{"formula": "ZnCuS₂", "sg": "P4̄m2", "xc": "a calculation of the electrons' pair interaction (RPA screening on LDA's bands)", "Coulomb parameter μ": 0.32}